amorphous Zr19.4Hf16.6O48N16 was studied in DFT (r2SCAN) (remark: a learned potential made the glass), where its static dielectric constant equals 24.8. amorphous Te-Sb-Ga (25 at.% Sb and 15 at.% Ga, balance Te) was studied in hybrid DFT (HSE06) (remark: a learned potential made the glass), where its theoretical band gap excluding tail states equals 1.42 eV. amorphous aluminum magnesium zirconium silicon oxide (Al0.5Mg0.25Zr0.16Si0.09O1.5) was studied in r²SCAN with HSE06's shift (remark: a learned potential made the glass), where its theoretical E_g (Tauc) equals 5.72 eV and its index of refraction (n) for 633 nm light equals 1.759. amorphous Te-Si (43 at.% Si, balance Te) was studied in r²SCAN+rVV10 (remark: a learned potential made the glass), where its density equals 4.194 g cm⁻³, its Young's modulus E equals 25.0 GPa, its mean coordination number ⟨r⟩ equals 2.88, its bond length averaged over all bonds equals 2.505 Å and its formation energy per atom (E_form) equals 0.0429 eV/atom. Within r²SCAN+rVV10, amorphous silicon yttrium aluminum oxide (Si0.52Y0.39Al0.09O1.76) (remark: a learned potential made the glass) is found to have a density of 3.624 g cm⁻³, a Young's modulus E of 88.1 GPa, a mean cation coordination number of 5.05, a bond length averaged over all bonds of 2.000 Å and a formation energy per atom (E_form) of -3.34 eV/atom. amorphous Ge-Se-Te (39 at.% Se and 13 at.% Te, balance Ge) was studied in DFT (r2SCAN) (remark: a learned potential made the glass), where its static dielectric constant equals 21.1. amorphous Zn-Si-O (cation ratio Zn:Si = 78:22) was studied in DFT (r2SCAN) (remark: a learned potential made the glass), where its static dielectric constant equals 10.5. amorphous Si29.4Al10.9O29.3N30.5 was studied in DFT (r2SCAN) (remark: a learned potential made the glass), where its static dielectric constant equals 7.55. Within a learned potential, amorphous Se-Ge-Sb (24 at.% Ge and 12 at.% Sb, balance Se) is found to have a density of 4.379 g cm⁻³, a number density of atoms of 31.93 atoms/nm³ and an average coordination of 2.645. amorphous Se-Sb-As-Si (27 at.% Sb, 17 at.% As and 12 at.% Si, balance Se) was studied in r²SCAN with HSE06's shift (remark: a learned potential made the glass), where its index of refraction (n) for 1550 nm light equals 3.182. amorphous In70Si30 oxide was studied in r²SCAN+rVV10 (remark: a learned potential made the glass), where its density equals 5.508 g cm⁻³, its Young's modulus E equals 92.8 GPa, its mean cation coordination number equals 5.11, its bond length averaged over all bonds equals 2.031 Å and its formation energy per atom (E_form) equals -2.17 eV/atom. Within DFT (r2SCAN), amorphous Te-Si-In (22 at.% Si and 17 at.% In, balance Te) (remark: a learned potential made the glass) is found to have a static dielectric constant of 13.5.